First-principles data

Crystal & System & Theory & Remark & Surface density of contacts between the film's H and the electrode's Al [per nm²] & Shortest distance from a film hydrogen atom to an electrode aluminum atom [Å] & Average H(film)–Al(electrode) contact distance [Å] & Surface density of contacts between the film's N and the electrode's Al [per nm²] & Shortest distance from a film nitrogen atom to an electrode aluminum atom [Å] & Average N(film)–Al(electrode) contact distance [Å] \\
\hline
wurtzite Al0.67Sc0.33N(0001) film sandwiched between two Al(111) electrodes under short-circuit boundary conditions & 8 cation planes thick, ordered alloy with zigzag chains of the rarer cation, fcc Al strained to fit the film, abrupt single-domain model, with 1/3 H added for each outermost cation at its top interface, polarized away from the top interface, at the interface that the polarization points away from & r²SCAN+rVV10 & not checked against measurements; an electrode reconstructed & 10.9 & 1.76 & 1.79 & 10.9 & 1.91 & 1.92 \\